Formula & Space group & experimental value & Functional & Unit-cell edge length a [Å] & Length of lattice vector c [Å] \\
\hline
chalcopyrite ZGP & I-42d, No. 122 & a = 5.466 Å & vdW-DF-cx & 5.441 & 10.725 \\